Within r²SCAN molecular dynamics, one impact of a neutral 50 eV Ar atom on clean Si(100)-p(2×2) (buckled dimers) + 13.5 F/nm² (along the surface normal, aiming point 0.1 Å from the uppermost Si atom, trajectory missing F 0.8 Å above the top by 1.30 Å and F 0.6 Å above the top by 1.50 Å, 0 K slab, depth d > 0 below the host's highest atom, d < 0 above it) (remark: one trajectory, not a mean) is found to have a kinetic energy of the substrate at t = 44.6 fs of 34.29 eV, a kinetic energy of the substrate at t = 66.6 fs of 18.19 eV, a kinetic energy of the substrate at t = 87.7 fs of 13.29 eV, a kinetic energy of the substrate at t = 108.7 fs of 11.24 eV, a kinetic energy of the substrate at t = 151 fs of 11.21 eV and a kinetic energy of the substrate at t = 401.1 fs of 8.51 eV.

Within r²SCAN molecular dynamics, one impact of a neutral 50 eV Ar atom on Si3N4 (amorphous, rearranged, with NH2 and NH) (incident 55° off normal, on a line 1.34 Å from H 2.4 Å below the top and 1.36 Å from N 3.0 Å below the top, slab at 0 K, depth measured down from the highest host atom, negative above it) (remark: one trajectory, not a mean; a learned potential made the glass) is found to have a kinetic energy of the substrate at t = 26.6 fs of 3.81 eV, a kinetic energy of the substrate at t = 31.4 fs of 5.85 eV, a kinetic energy of the substrate at t = 43.6 fs of 7.46 eV, a kinetic energy of the substrate at t = 48.8 fs of 14.99 eV, a kinetic energy of the substrate at t = 83.6 fs of 13.91 eV and a kinetic energy of the substrate at t = 117.3 fs of 14.50 eV.

Within r²SCAN molecular dynamics, one impact of a neutral 25 eV Ar atom on SiO2 α-quartz (0001) with 9.7 geminal Si–OH per nm², following replacement of 6.3 OH per nm² with Cl (incidence along the surface normal, impact parameter 1.52 Å with respect to Cl at height 0.7 Å and 1.33 Å with respect to O at depth 2.2 Å, surface temperature 0 K, depth counted downward from the top host atom) (remark: one trajectory, not a mean) is found to have a kinetic energy of the substrate at t = 1.2 fs of 0.00 eV, a kinetic energy of the substrate at t = 7.1 fs of 0.00 eV, a kinetic energy of the substrate at t = 13 fs of 0.01 eV, a kinetic energy of the substrate at t = 19 fs of 0.15 eV, a kinetic energy of the substrate at t = 25.2 fs of 1.42 eV and a kinetic energy of the substrate at t = 32.1 fs of 3.66 eV.

One impact of a neutral 25 eV Xe atom on bare Cu(111) (incident along the normal, aimed at a point 0.1 Å from the highest Cu atom, on a line that passes 0.10 Å from Cu at the top and 1.36 Å from Cu 2.1 Å below the top, slab at 0 K, depths below the host's highest atom, negative above it) was studied in r²SCAN molecular dynamics (remark: one trajectory, not a mean), where its kinetic energy of the substrate at t = 1.3 fs equals 0.00 eV, its kinetic energy of the substrate at t = 11.6 fs equals 0.00 eV, its kinetic energy of the substrate at t = 22.3 fs equals 0.00 eV, its kinetic energy of the substrate at t = 33 fs equals 0.00 eV, its kinetic energy of the substrate at t = 44.2 fs equals 0.56 eV and its kinetic energy of the substrate at t = 49.4 fs equals 3.72 eV.

Within r²SCAN molecular dynamics, one impact of a neutral 25 eV Ar atom on fluorinated monoclinic HfO2(-111) with 18.3 × 10¹⁴ F atoms/cm² (30° off-normal incidence, trajectory 1.02 Å from F sitting 1.2 Å above the top and 1.97 Å from F sitting 1.0 Å above the top, 0 K substrate, depths referenced to the uppermost host atom, positive downward, negative above it) (remark: the total energy wasn't well conserved; one trajectory, not a mean) is found to have a kinetic energy of the substrate at t = 186.3 fs of 9.28 eV and a kinetic energy of the substrate at t = 437.8 fs of 5.08 eV.

One impact of a neutral 25 eV Ar atom on α-Al2O3(0001), hydroxylated (bridging OH: 15.3 per nm²) (along the surface normal, aiming point 0.1 Å from the uppermost Al atom, trajectory missing H 0.8 Å above the top by 1.63 Å and H 0.8 Å above the top by 1.67 Å, 0 K slab, depth d > 0 below the host's highest atom, d < 0 above it) was studied in r²SCAN molecular dynamics (remark: the total energy wasn't well conserved; one trajectory, not a mean), where its kinetic energy of the substrate at t = 1.2 fs equals 0.00 eV, its kinetic energy of the substrate at t = 7.1 fs equals 0.00 eV, its kinetic energy of the substrate at t = 13 fs equals 0.02 eV, its kinetic energy of the substrate at t = 19 fs equals 0.42 eV, its kinetic energy of the substrate at t = 27 fs equals 4.44 eV and its kinetic energy of the substrate at t = 30 fs equals 7.44 eV.